Computed values

1. CaPb2SnTe4 [P2/m, monoclinic]: DFT-HSE06 calculated band-gap energy 0.89 eV